First-principles data

1. reaction Ru(CH2CHCHCH2)(PhEt)* → Ru(PhEt)* + CH2CHCHCH2* on Ru(0001) precovered with 10.1 H per nm², 1.59 nm² cell, PhEt: ethylbenzene: rev-vdW-DF2 (remark: this method missed its lab check on clean surfaces' barriers; an adsorbate's ring lies on the surface, and has nearly left its metal; the barrier may be far too high, as the path may not begin at the reactant's lowest pose; the search may have missed a lower arrangement of the layer; the saddle is mainly another motion than the bond's breaking) barrier height from the adsorbed reactant to the transition state 1.73 eV
2. (1̄11)-oriented monoclinic HfO₂ after surface hydroxylation (2.3 × 10¹⁴ terminal and 2.3 × 10¹⁴ bridging OH groups/cm²), C atom (in a molecule with no bond to the surface; bonded to H, 2 C and Ru; one of 8 alike) of intact adsorbed Ru(EtCp)2, θ = 0.76 nm⁻²: PBEsol ΔSCF on r2SCAN+rVV10 geometries (remark: its lab check passed, but had no case like this) EB(C 1s) (adsorbate-free surface E_vac = 0, calibrated to one experimental line) 289.62 eV
3. elemental silicon in Fd3̄m, manganese interstitial at the Lomer edge dislocation, Burgers vector 1/2⟨110⟩, line along ⟨110⟩, glide plane (001), core structure: 5/7 ring, one defect per 15.4 Å of line: HSE06 on r2SCAN geometries (remark: not checked against measurements; the crystal between the cell's cores is strongly sheared) equilibrium charge state q at the dislocation core for EF = E_VBM + Eg/2 0.00 e, lowest-formation-energy charge state in the bulk crystal, EF at midgap 1 e, ε(+1/0) − E_VBM,bulk at the core 0.52 eV, ε(+2/+1) − E_VBM in the bulk 0.40 eV, ε(+1/0) − E_VBM in the bulk 0.99 eV
4. quartz (silicon(IV) oxide) in P3₂21, Ag at the Si position, N↑ − N↓ equivalent to 1 μB at q = -2 and 0 μB at q = -3, higher-lying local minimum at q = -2: DFT (r2SCAN) (remark: an unsure charge correction; this method missed its lab check) trap level Et − Ev (2-/3-) 5.24 eV, trap depth Ec − Et (2-/3-) 1.37 eV
5. gaseous ZnEt, name: ethylzinc: binary-encounter-Bethe (BEB) theory on G0W0 levels//ωB97X-D3(BJ) (remark: not checked against measurements) Maxwellian electron-impact ionization rate coefficient at Te = 2 eV 6.7e-16 m³/s, Maxwellian electron-impact ionization rate coefficient at Te = 3 eV 3.6e-15 m³/s, Maxwellian electron-impact ionization rate coefficient at Te = 5 eV 1.8e-14 m³/s, Maxwellian electron-impact ionization rate coefficient at Te = 10 eV 7.6e-14 m³/s
6. diamond-cubic Ge in Fd-3m, Sr on Ge's site, charge -2, Sr relaxed off the site, like an interstitial beside a vacancy, no free-carrier scattering, 1e20 defects/cm³: HSE06 (partly with r2SCAN force constants) + T-matrix and Boltzmann transport (remark: the same calculation in r2SCAN missed its lab check on dopants that give free carriers; from a small supercell, whose images affect the defect strongly; rough, as an atom is too loosely held to be harmonic) lattice contribution to the thermal conductivity at 200 K 24.7 W/(m·K), lattice contribution to the thermal conductivity at 400 K 16.9 W/(m·K), lattice contribution to the thermal conductivity at 600 K 13.3 W/(m·K)
7. cubic zinc telluride, Ge at the Zn position, total magnetic moment 1 μB for q = +1 and 0 μB for q = 0: DFT (r2SCAN) (remark: such values missed their lab check) emission linewidth at 0 K for electron capture by the +1 charge state 0.15 eV, spectral width of the emission at T = 0 K (h⁺ capture, initial q = 0) 0.13 eV
8. cation-codoped polar orthorhombic ZrO₂ containing Zn (6.25% of cation sites) and Mo (6.25% of cation sites), fully relaxed, single Zr₂₈Zn₂Mo₂O₆₄ SQS: r2SCAN+rVV10 (remark: not checked against measurements) cell length a 5.266 angstrom, cell length b 5.037 angstrom, unit-cell parameter c 5.070 angstrom
9. trimolybdenum silicide in Pm3̄n, interstitial Be (Beᵢ) diffusion: DFT (r2SCAN) beryllium Bader net charge in the minimum-energy state 1.25 e, magnetic moment of the beryllium atom in the minimum-energy configuration 0 μB, ground-state relaxation volume 11.4 Å3, shortest Be-Mo distance in the lowest-energy state 2.01 angstrom, shortest Be-Si distance in the lowest-energy state 2.23 angstrom
10. IrF₂/Ir(100): optB88-vdW//rev-vdW-DF2 (remark: the same calculation in rev-vdW-DF2 missed its lab check; some starts fell apart, so it may be short-lived) ΔEf (vs. Ir(s), HF(g), H₂(g)) 0.29 eV
11. Al₃Pd₂ in P3̄m1, freestanding 0.63-nm-thick (112̄0)-oriented thin film, 3-layer slab at 300 K, current in the [11̄00] direction: PBEsol + non-self-consistent spin-orbit coupling on rescaled r2SCAN geometries (remark: not checked against measurements) ballistic-limit G/W 5.14 G₀/nm, specific ballistic conductance Gb/A 0.630 ×10¹⁵ S/m², per-area ballistic conductance ratio (G/A)/(G/A)_bulk 1.11, ratio of electrical conductivity to that of the bulk for a common constant relaxation time 0.705
12. zinc-blende gallium monoarsenide, defect pair of Cu at the Ga position and Si at the Ga position, charge state -1: DFT (r2SCAN) (remark: such values missed their lab check, which had only other elements; one k-point can split like atoms by about 0.3 eV) ΔEB(Ga 2p) relative to the perfect crystal (initial state, mean of 2 atoms 3.4 Å from the defect centre) -0.23 eV, ΔEB(Ga 2p) relative to the perfect crystal (initial state, mean of 2 atoms 3.5 Å from the defect centre) -0.27 eV, ΔEB(Ga 2p) relative to the perfect crystal (initial state, mean of 2 atoms 4.5 Å from the defect centre) -0.38 eV, ΔEB(Ga 2p) relative to the perfect crystal (initial state, mean of 4 atoms 5.3 Å from the defect centre) -0.40 eV, initial-state Ga 2p core-level binding energy shift relative to the pristine crystal for an atom 5.9 Å from the defect center -0.37 eV
13. water-solvated [CrO₂(C₂O₄)(H₂O)] complex, distorted trigonal bipyramidal, singlet, ligand bound by 2 carboxyl O; ligand, in any protonation state: oxalate: B3LYP-D4/C-PCM with no outer waters shortest Cr–O(carboxyl) bond length 1.878 angstrom, greatest interatomic distance between chromium and a carboxyl oxygen bonded to it 1.897 angstrom, bond length R(Cr–O_oxo) 1.558 angstrom, Cr–OH2 bond length 2.035 angstrom
14. bimolecular gas-phase insertion step GeH₂ + SiH(CH₃)₃ → CH₃Si(CH₃)₂GeH₃: ωB97X-D3(BJ) d(Si–H) of the broken bond in the product 3.27 angstrom, MBO(Si···H) for the cleaved bond in the product 0.00, newly formed Si–Ge bond distance in the product 2.37 angstrom, MBO(Si–Ge) for the new bond in the product 0.96, newly formed Ge–H bond distance in the product 1.54 angstrom, MBO(Ge–H) for the new bond in the product 0.96
15. nickel disilicide in Fm3̄m, CaF2-type, under pure shear stress on (111) along [112̄]: DFT (r2SCAN) shortest interatomic distance d(Si–Si) at the highest stress for pairs that were neighbours before straining 2.34 angstrom, largest separation of initially neighboring silicon atoms at the highest stress reached 2.99 angstrom, min. Ni-Si distance at max. stress (neighbors defined at zero strain) 2.3 angstrom, max. Ni-Si interatomic distance at max. stress (zero-strain neighbor list) 2.47 angstrom
16. non-crystalline In–Ga–Zn oxide with [In]:[Ga]:[Zn] = 3:1:2, Ga atom (bonded to 4 O; 3.42 Å from the defect) at an O vacancy holding one H (charge +1; as H on metal; the missing O was bonded to 1 In and 2 Zn; nearest metals Zn at 1.9 Å, Zn at 2.0 Å, In at 2.1 Å, In at 3.3 Å and Ga at 3.4 Å): HSE06 on r2SCAN geometries (remark: such values missed their lab check; a learned potential made the glass) gallium-71 quadrupolar coupling C_Q 22.0 MHz